CaLaPdAu [Amm2] by OFR2 -> near-Fermi-level density of states (DOS, window half-width ≈ 0.2 eV) 0.672 states/eV per atom, average v_F 4.202 10⁵ m/s
YNiSb [P63/mmc] by mBEEF (remark: doubtful: the k-mesh, or the interpolation on it, may be too coarse) -> near-Fermi-level density of states (DOS, window half-width ≈ 0.2 eV) 0.427 states/eV per atom